1. silicon nitride cluster model Si(NH2)2(OH)-NH2 in the second intermediate state of its Si–N bond-breaking reaction with aqueous OH⁻, 3 further explicit waters, etchant at 1 mol/L, associative path; at this point: adduct: ωB97M-V/SMD//B3LYP-D4 WBI of the Si–N bond to the leaving group 0.33, charge of the central Si in Knizia's intrinsic atomic orbital scheme 1.77 e, q_IAO(leaving N) -0.77 e
2. reaction CrO2Br2(g) + e⁻ → CrO2Br⁺(g) + Br⁻(g) + e⁻: r²SCAN-D4//ωB97X-D3(BJ) (remark: not checked against measurements; a ground state's spin is unsure) thermochemical threshold at 0 K 9.65 eV
3. β-Si3N4(0001) (NH2: 6.0 nm⁻², NH: 6.0 nm⁻²), etch step (*N)2(*NH)GeF + HF(g) + H2O(g) → (*N)2GeF2···*NH2 + H2O(g) (HF adding across the Ge-N back bond (to *NH), with H2O as the proton's relay; Ge in place of the reacting Si atom), 1.50 nm² slab model: transition-state theory on HSE06-D3(BJ)//r²SCAN+rVV10 with a ωB97M-V cluster correction (remark: r2SCAN+rVV10 missed its lab check on barriers) log10(k/s⁻¹) for barrier crossing from the adsorbed state at 25 °C -7.8, log10(k/s⁻¹) for barrier crossing from the adsorbed state at 250 °C 0.6, log10(k/s⁻¹) for barrier crossing from the adsorbed state at 600 °C 5.1
4. tetragonal (P42/nmc) HfO2:Cd with Cd at a cation-site fraction of 6.25% and compensating V_O at an O-site fraction of 3.12%, 0 GPa, Hf30Cd2O62 quasirandom supercell, single configuration: r2SCAN (remark: the same calculation in r2SCAN+rVV10 missed its lab check; the tetragonal cell is distorted, and is tetragonal only on average) ΔE relative to the polar Pca2_1 phase 7.3 meV per formula unit
5. O vacancy in low-density a-InGaZnO4 (density 5.24 g/cm³), 168-atom supercell, sample 4: r²SCAN + transition-state theory (remark: a learned potential made the glass; not checked against measurements) log₁₀ D_eff (cm² s⁻¹) at 100 °C, accounting for trapping in charge state 0, with the Fermi level at the conduction-band minimum -23.5, log₁₀ D_eff (cm² s⁻¹) at 200 °C, accounting for trapping in charge state 0, with the Fermi level at the conduction-band minimum -19.2, log₁₀ D_eff (cm² s⁻¹) at 300 °C, accounting for trapping in charge state 0, with the Fermi level at the conduction-band minimum -16.4, log₁₀ D_eff (cm² s⁻¹) at 400 °C, accounting for trapping in charge state 0, with the Fermi level at the conduction-band minimum -14.5
6. a (001) superlattice of anatase TiO2 and HfO2, 3 and 1 cation planes in turn, stress-free, space group C2, the ideal anatase cell's axes a ≤ b: PBEsol (remark: not checked against measurements) lattice parameter along the a axis 3.834 Å, unit-cell dimension b 3.834 Å, unit cell parameter c 9.786 Å, formula-unit volume 35.96 Å³, largest absolute difference between a cell angle and 90° 0.1 degrees
7. reaction Ru(Me-amd)2(CO)2* + O* → Ru(Me-amd)(CO)2* + CH3NC(CH3)(O)NCH3* on Ru(10-15), Me-amd: N,N'-dimethylacetamidinate: r²SCAN+rVV10//rev-vdW-DF2 (remark: this method puts whole depositions too far uphill) ΔE of reaction with adsorbates at infinite separation -0.32 eV
8. abstraction reaction TiCl4 + SiCl3 → TiCl3 + SiCl4 in the gas phase: transition-state theory with Eckart tunneling on PW6B95-D3(BJ)//ωB97X-D3(BJ) (remark: not checked against measurements; overstated, as the saddle lies below the reactants) log10 of the high-pressure-limit rate constant (cm³ molecule⁻¹ s⁻¹) at 100 °C -14.0, log10 of the high-pressure-limit rate constant (cm³ molecule⁻¹ s⁻¹) at 200 °C -14.3, log10 of the high-pressure-limit rate constant (cm³ molecule⁻¹ s⁻¹) at 300 °C -14.4, log10 of the high-pressure-limit rate constant (cm³ molecule⁻¹ s⁻¹) at 400 °C -14.5
9. bare TiN(100) surface, reaction Ru(chd)(CO)3 → C9H7O3Ru* + H* (by C-H scission, on the surface's metal atoms; Ru(chd)(CO)3 = tricarbonyl(1,3-cyclohexadiene)ruthenium) at a full inhibitor layer of butanethiol (bound by BuSH → C4H9S* + ½ H2; 5.6 per nm²), less one molecule per cell,, 1.78 nm² supercell, gas pressure 10 Pa: transition-state theory on optB88-vdW//r²SCAN+rVV10 (remark: not checked against measurements; from a constrained structure, not a true saddle; the final products' energy is unknown; the reference layer relaxed to a lower form; with estimated vibrations) log10 of the net rate per site in s⁻¹ at 150 °C, ignoring competing reactions -31.3, log10 of the net rate per site in s⁻¹ at 250 °C, ignoring competing reactions -25.7, log10 of the net rate per site in s⁻¹ at 350 °C, ignoring competing reactions -21.8
10. cubic BN (space group F-43m), vacancy-vacancy pair (v_B–v_N), lowest-energy configuration for each charge state: r2SCAN (remark: not checked against measurements) lowest principal value of the force dipole tensor at defect charge q = -1, Fermi level at the top of the valence band (positive when it dilates the crystal) -9.0 eV, median eigenvalue of Pij for q = -1 and EF = Ev (positive = lattice expansion) -0.1 eV, maximum eigenvalue of the elastic dipole tensor Pij for q = -1 and EF = E_VBM (positive = expansive) 1.5 eV
11. monolayer MoSe2, etch step Cl2(g) → Cl (held as an anion, near the surface but with no covalent bond to it) + Cl (on 1 Se) (Cl2 breaking its Cl-Cl bond), A = 1.51 nm² per surface cell: transition-state theory on RPBE//r²SCAN+rVV10 (remark: not checked against measurements) log10 of the rate in s⁻¹ at which a free site reacts over the barrier with the gas at 1 Torr, 25 °C -19.5, log10 of the rate in s⁻¹ at which a free site reacts over the barrier with the gas at 1 Torr, 250 °C -10.0, log10 of the rate in s⁻¹ at which a free site reacts over the barrier with the gas at 1 Torr, 600 °C -4.7
12. the gas-phase protolysis Al(CH3)3 + CH3CH(CH3)OH → Al(CH3CH(CH3)O)(CH3)2 + CH4: PW6B95-D3(BJ)//ωB97X-D3(BJ) (remark: the same calculation in ωB97M-V missed its lab check on activation energies) ΔH‡(298 K) relative to separated reactants on the singlet surface -23.6 kJ/mol